First-principles data

Formula & Symmetry & System & Method & Calculated minimum direct energy gap [eV] \\
\hline
BaCaO6Ti2 & #225 & -2.4% biaxial strain parallel to (001) & PBEsol & 1.746 \\